Computed values

| Compound | Symmetry | Functional | Wave-like tunneling fraction of the lattice thermal conductivity at 300 K from r2SCAN with van der Waals corrections [%] | max/min LTC anisotropy at 300 K (DFT-r2SCAN + BTE) | Worst-direction phonon thermal conductivity k<sub>ph</sub> at 300 K (Boltzmann transport, r2SCAN) [W m⁻¹ K⁻¹] | Mean relative phonon linewidth at 300 K (dispersion-corrected r2SCAN) [%] | κ<sub>l</sub>,avg (300 K, phonon BTE, r2SCAN) [W m⁻¹ K⁻¹] |
|---|---|---|---|---|---|---|---|
| In<sub>2</sub>Ag<sub>2</sub>Te<sub>3</sub>Se | C2 | Boltzmann equation in r2SCAN+rVV10 | 8.00 | 1.09 | 1.07 | 6.2 | 1.11 |